First-principles data

CaIrPb2 (Cmcm), +1% biaxial strain in the (001) plane / HSEsol / volume per atom 23.5 Å3/atom
Ti5WCo4 (P4/mmm), at 5 GPa / LDA / computed E_gap 0.00 eV
CNSc2Y6 (P4/mmm) / OFR2 / volume per atom 23.9 Å3/atom
FeCoNi2 (I4/mmm) / PBEsol (remark: without LO-TO splitting) / maximum zone-center phonon frequency (no LO-TO splitting) 289 1/cm